DFT results

reaction H2* → 2 H* on Si-terminated PtSi(011) (axes b < a < c) precovered with 11.4 F per nm², slab area 1.58 × 10⁻¹⁴ cm² per cell; rev-vdW-DF2 (remark: the layer has a lower arrangement that the search missed; the surface itself rearranges; counts from the reactant's rearranged layer; the search may have missed a lower arrangement of the layer; may include a further rebuilding of the surface; the layer is metastable); hydrogen–hydrogen distance in the transition structure (bond being broken): 1.13 Å; absolute value of the transition-state imaginary frequency, frozen slab: 573 cm^-1; net Bader charge of the adsorbate at the transition state: 0.09 e; zero-point energy contribution to the forward activation barrier: -0.01 eV